We ran r2SCAN+rVV10 with HSE06 band edges on the YScO3(001)/CuGaSe2(110) heterojunction, coincidence cell 2 and found that its valence band offset Ev(YScO3) − Ev(CuGaSe2) is -2.03 eV and its conduction band offset Ec(YScO3) − Ec(CuGaSe2) is 2.91 eV. When the Zn2SnO4(010) [spinel (110)]/BAs(110) heterojunction is calculated with r2SCAN+rVV10 with HSE06 band edges, the valence band offset Ev(Zn2SnO4) − Ev(BAs) is -2.58 eV and the conduction band offset Ec(Zn2SnO4) − Ec(BAs) is -1.52 eV. We ran r2SCAN+rVV10 with HSE06 band edges on P-3m1 MgBr2(0001) on F-43m GaAs(100), fit 4 and found that its valence band offset Ev(MgBr2) − Ev(GaAs) is -3.25 eV and its conduction band offset Ec(MgBr2) − Ec(GaAs) is 0.900 eV. When the cubic C(110)/NbFeSb(110) heterojunction is calculated with r2SCAN+rVV10 with HSE06 band edges, the valence band offset Ev(C) − Ev(NbFeSb) is 0.453 eV and the conduction band offset Ec(C) − Ec(NbFeSb) is 4.50 eV.